First-principles data

C_O in an amorphous-Al2O3 stack between TiN(001) electrodes carrying 5.2×10¹⁴ additional O per cm², 2.0 Å from the terminating plane of the electrode at interface 1, local bonding 2 Al + 1 Ti, density per area 8.6×10¹³ cm⁻²
functional: LAK
remark: one site in one model; another form of the defect shifts it differently; only its sign was checked against measurements
electron barrier shift (positive for an increase in effective work function): 0.00 eV

Ti on Hf's site in a stack of monoclinic HfO2(001) between TiN(111) electrodes, 2.8 Å from the electrode's outer plane at interface 1, at a site bonded to 6 O, 6.3×10¹³ per cm²
functional: r²SCAN
remark: one site in one model; only its sign was checked against measurements
electron barrier shift (positive for an increase in effective work function): 0.13 eV

interstitial O in a stack of orthorhombic Hf0.5Zr0.5O2 between TiN(111) electrodes, 1.2 Å from the electrode's outer plane at interface 2, 6.3×10¹³ per cm²
functional: LAK
remark: one site in one model; the oxide holds a little charge at the Fermi level; only its sign was checked against measurements
electron barrier shift (positive for an increase in effective work function): -0.02 eV

O_i in an m-ZrO2(010) stack between TiN(001) electrodes with 5.5 O/nm² in excess, depth in electrode 2.4 Å (from interface 1), sheet density 9.2×10¹³ cm⁻²
functional: r²SCAN
remark: one site in one model; the defect moves or rebonds away from this site; only its sign was checked against measurements
electron barrier shift (positive for an increase in effective work function): -0.04 eV

substitutional Y at the Hf site in amorphous HfO2 between two Ru(0001) electrodes, 2.7 Å from the terminating plane of the electrode at interface 1, local bonding 5 O + 3 Ru, density per area 10.5×10¹³ cm⁻²
functional: GGA-PBEsol
remark: one site in one model; only its sign was checked against measurements
electron barrier shift (positive for an increase in effective work function): 0.23 eV

interstitial O in a stack of a-Al2O3 between W(110) electrodes, O-enriched by 6.2 per nm², interface #2, 1.3 Å from the electrode's outermost atomic layer, 8.8×10¹³/cm²
functional: LAK
remark: one site in one model; only its sign was checked against measurements
electron barrier shift (positive for an increase in effective work function): 0.07 eV

hydrogen on oxygen's site in a stack of monoclinic HfO2(001) sandwiched between TaN(001) electrodes, 2.3 Å from the terminating plane of the electrode at interface 1, local bonding 2 Hf + 1 Ta, density per area 7.5×10¹³ cm⁻²
functional: HSE
remark: one site in one model; the defect moves or rebonds away from this site; includes a wider rearrangement of the stack; another form of the defect shifts it differently; only its sign was checked against measurements
electron barrier shift (positive for an increase in effective work function): -0.23 eV

a Ti vacancy in a stack of monoclinic HfO2(001) between Ti3AlC(001) electrodes, in the electrode's outer plane at interface 1, at a site bonded to 4 Al + 1 C + 1 O, 7.5×10¹³ per cm²
functional: r²SCAN
remark: one site in one model; includes another atom's leaving its site; another form of the defect shifts it differently; only its sign was checked against measurements
electron barrier shift (positive for an increase in effective work function): 0.02 eV

vacancy on an O site in a stack of (010)-oriented monoclinic HfO2 between Mo(110) electrodes, enriched by 5.6 O atoms per square nanometre, 1.7 Å from the terminating plane of the electrode at interface 2, local bonding 2 Hf + 2 Mo, density per area 9.4×10¹³ cm⁻²
functional: GGA-PBEsol
remark: one site in one model; only its sign was checked against measurements
electron barrier shift (positive for an increase in effective work function): -0.05 eV

C_O in an amorphous-SiO2 stack between TaN(001) electrodes carrying 4.0×10¹⁴ additional O per cm², 2.3 Å from the terminating plane of the electrode at interface 1, local bonding 1 Si + 1 Ta, density per area 8.0×10¹³ cm⁻²
functional: HSE
remark: one site in one model; only its sign was checked against measurements
electron barrier shift (positive for an increase in effective work function): 0.20 eV

N on O's site in a stack of orthorhombic Hf0.5Zr0.5O2 between W(001) electrodes with 6.0 more O per nm², 1.3 Å from the terminating plane of the electrode at interface 2, local bonding 1 Hf + 2 W, density per area 7.5×10¹³ cm⁻²
functional: LAK
remark: one site in one model; only its sign was checked against measurements
electron barrier shift (positive for an increase in effective work function): 0.05 eV

O site occupied by F in a stack of amorphous SiO2 between two Mo(110) contacts with an extra 1.8 O per nm², 3.2 Å from the electrode's outer plane at interface 1, in the amorphous SiO2, at a site bonded to 2 Mo + 1 Si, 8.9×10¹³ per cm²
functional: LAK
remark: one site in one model; the defect moves or rebonds away from this site; includes another atom's leaving its site; includes a wider rearrangement of the stack; only its sign was checked against measurements
electron barrier shift (positive for an increase in effective work function): 0.33 eV

interstitial-type O defect in an electrode/dielectric/electrode stack of Pt(111) and amorphous HfO2, interface #2, 1.9 Å from the electrode's outermost atomic layer, 9.9×10¹³/cm²
functional: LAK
remark: one site in one model; includes a wider rearrangement of the stack; run without spin; only its sign was checked against measurements
electron barrier shift (positive for an increase in effective work function): 0.49 eV

Al on W's site in a stack of monoclinic HfO2(010) between W(110) electrodes with 5.6 more O per nm², in the interfacial atomic layer of the electrode at interface 1, 1 O and 10 W nearest neighbours, areal density 9.4×10¹³ cm⁻²
functional: r²SCAN
remark: one site in one model; only its sign was checked against measurements
electron barrier shift (positive for an increase in effective work function): -0.01 eV

O vacancy in an Mo(110)–a-Al2O3–Mo(110) sandwich containing 6.2 surplus O atoms per nm², in amorphous Al2O3, 3.9 Å from the outermost electrode layer at interface 2, site with 3 Al nearest neighbours, areal density 8.9×10¹³ cm⁻²
functional: HSE
remark: one site in one model; includes a wider rearrangement of the stack; only its sign was checked against measurements
electron barrier shift (positive for an increase in effective work function): -0.40 eV